Calculations on the initial uptake of MoCl5 after the inhibitor aniline (100 Pa; a layer with a one-molecule gap in each cell wherever it stays) on bare Mo(110) versus α-cristobalite SiO2(101) with 4.9 NH2 per nm² (precursor supplied at 10 Pa) with transition-state theory on rev-vdW-DF2//r²SCAN+rVV10 (no better than guessing on published processes) (remark: this method missed its lab check on sticking probabilities; first steps on ideal surfaces, not a film's selectivity; the slab has a lower form; this approach missed its lab check on selectivity; uptake on Mo(110) may be too high) yield a log10 of the uptake rate on Mo(110) over that on aminated cristobalite (250 °C) of 0.0, a log10 of the uptake rate on Mo(110) over that on aminated cristobalite (400 °C) of 0.1 and a log10 of the uptake rate on Mo(110) over that on aminated cristobalite (550 °C) of 0.7.